DFT results

We ran DFT-PBEsol on rhombohedral AgBiSe2 [R-3m] (+3.6% uniaxial strain along [11-20]) and found that its E_strained − E_unstrained is 5.582 meV/atom and its applied uniaxial stress (σ > 0 for tension) is 2.103 GPa.